{"compound": "Pb₂ZrSnO₆", "space_group": "Pmm2", "system": "+1% equibiaxial strain in (001), other strain components zero", "method": "PBE", "hole effective mass m_h* harmonically averaged over directions [m₀]": 0.713, "E_strain [meV per atom]": 2.517, "direction-averaged in-plane stress σ_ip (positive for tension) [GPa]": 2.906}
{"compound": "tetragonal Sr₂MgWO₆", "system": "-2% (001) biaxial strain", "method": "PBE", "remark": "doubtful", "hole effective mass m_h* harmonically averaged over directions [m₀]": 2.237}
{"compound": "SnGeSi₂O₈", "space_group": "C2", "system": "-2.4% (100) biaxial strain", "method": "PBE", "remark": "doubtful", "hole effective mass m_h* harmonically averaged over directions [m₀]": 3.362}
{"compound": "KCaCO₃F", "space_group": "P-6m2", "system": "-2% (0001) biaxial strain", "method": "r2SCAN", "remark": "doubtful", "hole effective mass m_h* harmonically averaged over directions [m₀]": 1.394}
{"compound": "InSc₃Al₂N₆", "space_group": "Cm", "method": "PBEsol", "hole effective mass m_h* harmonically averaged over directions [m₀]": 0.486}
{"compound": "Ga₂AlN₃", "space_group": "P3m1", "method": "PBE", "hole effective mass m_h* harmonically averaged over directions [m₀]": 0.446}
{"compound": "zinc-blende ZnS", "space_group": "F-43m", "system": "-1.6% uniaxial strain along [001]", "experiment": "unstrained ZnS (zincblende, F-43m): hole mass = 0.59 m_e (300 K)", "method": "PBEsol", "hole effective mass m_h* harmonically averaged over directions [m₀]": 0.352, "E_strain [meV per atom]": 0.952, "applied uniaxial stress (σ > 0 for tension) [GPa]": -0.892}
{"compound": "BaTiS2H2", "space_group": "Pmm2", "method": "PBEsol", "hole effective mass m_h* harmonically averaged over directions [m₀]": 0.288}
{"compound": "PbSrTi₂O₆", "space_group": "P4/mmm", "method": "PBE", "remark": "doubtful", "hole effective mass m_h* harmonically averaged over directions [m₀]": 1.467}
{"compound": "InVO₄", "space_group": "Cmmm", "method": "mBJ", "hole effective mass m_h* harmonically averaged over directions [m₀]": 2.192}
{"compound": "InGaO₃", "space_group": "Cm", "system": "+2% [001] uniaxial strain", "method": "LDA", "remark": "doubtful", "hole effective mass m_h* harmonically averaged over directions [m₀]": 1.868}
{"compound": "SrAl₂ZrO₆", "space_group": "Imm2", "system": "+1.6% equibiaxial strain in (001), other strain components zero", "method": "RPBE", "hole effective mass m_h* harmonically averaged over directions [m₀]": 1.270}
{"compound": "Sn₃N₄", "space_group": "I-43d", "system": "pressure: 15 GPa", "method": "rSCAN", "hole effective mass m_h* harmonically averaged over directions [m₀]": 0.824}
{"compound": "HfGeO4", "space_group": "R-3m", "system": "on the lattice of HfZrO4", "method": "PBE", "hole effective mass m_h* harmonically averaged over directions [m₀]": 1.026}
{"compound": "ordered Cs₀.₅Na₀.₅H", "space_group": "R-3m", "method": "PBEsol", "remark": "doubtful", "hole effective mass m_h* harmonically averaged over directions [m₀]": 0.744}
{"compound": "CuGaW₂O₈", "space_group": "C2/c", "system": "-2% (100) biaxial strain", "method": "r2SCAN", "hole effective mass m_h* harmonically averaged over directions [m₀]": 2.342, "E_strain [meV per atom]": 8.058, "direction-averaged in-plane stress σ_ip (positive for tension) [GPa]": -5.760}
{"compound": "tetragonal perovskite PbTiO₃", "system": "pressure: 16 GPa", "method": "PBE", "hole effective mass m_h* harmonically averaged over directions [m₀]": 0.416}
{"compound": "zircon-type ScPO4", "space_group": "I41/amd", "method": "PBEsol", "remark": "doubtful", "hole effective mass m_h* harmonically averaged over directions [m₀]": 2.432}
{"compound": "CaNb₂O₆", "space_group": "P4₂/mnm", "method": "PW91", "hole effective mass m_h* harmonically averaged over directions [m₀]": 2.457}
{"compound": "Pb₄SSe₂Te", "space_group": "C2/m", "system": "[010] axis strained by +2%, remaining dimensions unchanged", "method": "LDA (VWN)", "remark": "doubtful: the gap is so narrow that the bands may be inverted", "hole effective mass m_h* harmonically averaged over directions [m₀]": 0.117}
{"compound": "Ga3AlN4", "space_group": "Pm", "method": "LDA", "hole effective mass m_h* harmonically averaged over directions [m₀]": 0.507}
{"compound": "ZrNBr", "space_group": "Pmmn", "system": "-1.6% (001) biaxial strain", "method": "r2SCAN+D3(BJ)", "hole effective mass m_h* harmonically averaged over directions [m₀]": 0.817, "E_strain [meV per atom]": 7.374, "direction-averaged in-plane stress σ_ip (positive for tension) [GPa]": -3.393}
{"compound": "Mg2SnS4", "space_group": "Pnma", "system": "+2.4% uniaxial strain along [010], other dimensions held", "method": "PBE", "hole effective mass m_h* harmonically averaged over directions [m₀]": 0.987, "E_strain [meV per atom]": 2.875, "applied uniaxial stress (σ > 0 for tension) [GPa]": 1.757}
{"compound": "ScTaO₄", "space_group": "Pc", "system": "pressure: 12 GPa", "method": "PBEsol", "hole effective mass m_h* harmonically averaged over directions [m₀]": 1.334}
{"compound": "LaLuO₃", "space_group": "P3m1", "method": "PBE+D3(BJ)", "hole effective mass m_h* harmonically averaged over directions [m₀]": 5.043}
{"compound": "paraelectric LiNbO₃", "method": "PBEsol", "hole effective mass m_h* harmonically averaged over directions [m₀]": 1.793}
{"compound": "Sc₂GaN₃", "space_group": "C2/m", "method": "PBE", "hole effective mass m_h* harmonically averaged over directions [m₀]": 0.513}
{"compound": "ordered AlP₀.₈₇₅As₀.₁₂₅", "space_group": "Cm", "system": "+2% (010) biaxial strain", "method": "PBE+D3(BJ)", "remark": "doubtful", "hole effective mass m_h* harmonically averaged over directions [m₀]": 0.379}
{"compound": "Cd₂ZnF₆", "space_group": "Immm", "method": "PBE", "remark": "doubtful", "hole effective mass m_h* harmonically averaged over directions [m₀]": 3.176}
{"compound": "Y3ScO6", "space_group": "R3", "system": "+0.5% biaxial strain in the (10-10) plane", "method": "PBEsol", "remark": "doubtful", "hole effective mass m_h* harmonically averaged over directions [m₀]": 2.916}
{"compound": "AlBN₂", "space_group": "Pmmn", "method": "rev-vdW-DF2", "remark": "doubtful", "hole effective mass m_h* harmonically averaged over directions [m₀]": 1.039}
{"compound": "ordered Hf₀.₅Ti₀.₅O₂", "space_group": "P2₁2₁2", "method": "LAK", "hole effective mass m_h* harmonically averaged over directions [m₀]": 1.702}